DFT results

crystal & space group & system & method & remark & ΔE$_f$ [eV per atom] \\
\hline
B$_2$Cr$_2$Pd & Immm, No. 71 & - & PBEsol & not the ground state; doubtful & -0.18 \\
BiF$_8$K$_2$Lu & P4/mmm, No. 123 & - & PBEsol+D3(BJ) & doubtful: it includes the strain energy of another functional's geometry & -3.38 \\
NbRh & Cmmm, No. 65 & - & r²SCAN & - & -0.43 \\
Ge$_2$Ru$_4$Si$_2$TaZr$_2$ & Immm, No. 71 & - & optB88-vdW & doubtful: it includes the strain energy of another functional's geometry & -0.49 \\
Ag8Al3Ga3 & Pm & Pm order with 42% unlike pairs & BLYP & doubtful: it includes the strain energy of another functional's geometry & 0.07 \\
C$_4$H$_3$OsO$_4$P & Cc, No. 9 & - & rev-vdW-DF2 & doubtful: it includes the strain energy of another functional's geometry & -0.48 \\
HfTaSi & P-62m & - & r²SCAN & - & -0.64 \\
FeMg$_4$STe$_4$ & I$\bar{4}$, No. 82 & - & r²SCAN & - & -0.91 \\